{"compound": "In₇Mg", "space_group": "Fm3̄m, #225", "system": "Ca_{Mg}, 1 in 4", "method": "PET-OMAD-S (machine-learned potential)", "substitutional energy [eV]": -1.11}
{"compound": "Nb₁₃Ti₃", "space_group": "Amm2, #38", "system": "Mo_{Ti} (next to 12 Nb and 2 Ti), 1 in 6", "method": "r2SCAN+SOC", "near-Fermi-level density of states (DOS, window half-width ≈ 0.4 eV) [states/eV per atom]": 1.379}
{"compound": "MnIr2Al4", "space_group": "R-3m", "method": "MACE-MPA-0 (machine-learned potential)", "lowest q = 0 optical phonon frequency ν_opt (minus sign if imaginary) [1/cm]": 78.93}
{"compound": "PdSnZr", "space_group": "P6₃/mmc, #194", "system": "neutral V_{Sn}, 36-atom cell", "method": "BEEF-vdW", "near-Fermi-level density of states (DOS, window half-width ≈ 0.4 eV) [states/eV per atom]": 0.551}
{"compound": "YZn₂Zr", "space_group": "Fm3̄m, #225", "method": "PBEsol", "remark": "without LO-TO splitting", "top zone-centre optical mode [1/cm]": 192}
{"compound": "Ti6CoS2", "space_group": "P-62m", "system": "(10-10) surface, 17.3 Å film", "method": "vdW-DF-cx", "near-Fermi-level density of states (DOS, window half-width ≈ 0.2 eV) [states/eV per atom]": 0.781, "spin polarization ratio near the Fermi energy [%]": 3.53, "maximum site-projected spin moment [μ_B]": 0.739}
{"compound": "HfAgZn", "space_group": "P-62m", "method": "r2SCAN", "volume per atom [Å^3/atom]": 17.5}
{"compound": "Ag₂In₃La₃Rh (101̄0) surface", "space_group": "P6̄2m, #189", "system": "13.0 Å film", "method": "r2SCAN", "mean nearest-neighbor separation [angstrom]": 2.865, "film thickness measured between the outermost atomic centers [angstrom]": 11.48, "closest atom–atom distance [angstrom]": 2.583}
{"compound": "NaLiNb2Te4", "space_group": "C2/m", "method": "r2SCAN", "volume per atom [Å^3/atom]": 24.1}
{"compound": "Ag₂Al₈Cu₃", "space_group": "Cmmm, #65", "system": "neutral V_{Al} (10-fold site), 26-atom cell, from the pure elements", "method": "LDA", "remark": "doubtful: it includes the strain energy of another functional's geometry", "E_f [eV]": 1.43}
{"compound": "HgZn2Te3", "space_group": "I-4m2", "system": "(100) surface, 6.6 Å film", "method": "HSE12", "remark": "doubtful: it includes the strain energy of another functional's geometry", "γ_surf [J/m^2]": 0.25}
{"compound": "La₅PtZn₄", "space_group": "P4/mmm, #123", "method": "HSE06", "near-Fermi-level density of states (DOS, window half-width ≈ 0.2 eV) [states/eV per atom]": 0.744}
{"compound": "S₆SnTaTi", "space_group": "Cm, #8", "method": "HSE06+D3(BJ)", "near-Fermi-level density of states (DOS, window half-width ≈ 0.4 eV) [states/eV per atom]": 0.242}
{"compound": "La₃N₆Ti₂", "system": "(101)-oriented film, about 8 Å thick (on the ordered crystal's own axes), with Cr for the outermost Ti", "method": "HISS", "total magnetic moment per atom [μB/atom]": 0.09}
{"compound": "Ga₄PdSc", "space_group": "P2₁/m, #11", "system": "neutral Pd_{Ga} (6-fold site), 24-atom cell", "method": "PBEsol", "near-Fermi-level density of states (DOS, window half-width ≈ 0.4 eV) [states/eV per atom]": 0.337}
{"compound": "AgCd₂GaO₄ (100) surface", "space_group": "I4̄2m, #121", "system": "10.2 Å film", "method": "LDA", "conduction band minimum below the vacuum level [eV]": 6.54}
{"compound": "IrRu (110) surface", "space_group": "I4₁/amd, #141", "system": "6.7 Å film", "method": "PBEsol", "near-Fermi-level density of states (DOS, window half-width ≈ 0.2 eV) [states/eV per atom]": 1.399}
{"compound": "AlFeMn", "space_group": "I4mm, #107", "method": "PET-OMat-S (machine-learned potential)", "Voigt–Reuss–Hill shear modulus [GPa]": 102.1, "Young's modulus (Voigt–Reuss–Hill average) [GPa]": 250.2, "elastic stiffness c11 [GPa]": 323.0, "elastic stiffness c12 [GPa]": 55.34, "elastic stiffness c13 [GPa]": 125.3, "elastic stiffness c33 [GPa]": 156.6}
{"compound": "Ba₈OS₇", "space_group": "P3̄m1, #164", "method": "SevenNet-l3i5 (machine-learned potential)", "volume per atom [Å^3/atom]": 31.8}
{"compound": "Ni₆PdPt₂ (100) surface", "space_group": "P4₂/mnm, #136", "system": "3.8 Å film", "method": "PBEsol+SOC", "E_vac − EF [eV]": 4.82}
{"compound": "AgCsKSb", "space_group": "P2₁/m, #11", "system": "Bi_{Sb}, 1 in 8", "method": "r2SCAN", "substitutional energy [eV]": 0.33}
{"compound": "Hf₂RhZn (110) surface", "space_group": "P4/mmm, #123", "system": "9.3 Å film", "method": "HSE06", "E_vac − EF [eV]": 4.22}
{"compound": "RbIrTe2", "space_group": "R-3m", "method": "PET-OMAD-S (machine-learned potential)", "volume per atom [Å^3/atom]": 28.7}
{"compound": "CoHfSi", "space_group": "Pnma, #62", "method": "SevenNet-0 (machine-learned potential)", "volume per atom [Å^3/atom]": 14.5}